Computed values

Task: estimate the GGA-PBEsol result for trigonal In3 Pt2 (P-3m1).
Answer: formation energy -0.49 eV/atom

Q: What does GGA-PBEsol give for CsK2Bi (Fm-3m)?
A: The formation energy is -0.39 eV/atom.